{"compound": "SnHfSr2O6", "space_group": "C2/m", "system": "at 12 GPa", "method": "GGA-PBEsol", "maximum first-shell bond length around oxygen [angstrom]": 2.024, "(V − V0)/V0 [%]": -6.213}